We ran r2SCAN+rVV10 on rhombohedral LaAlO3(10-14)/orthorhombic YScO3(100) and found that its work of separation is 3.31 J/m², its shortest distance across is 1.91 Å and its interface dipole is 0.158 eV.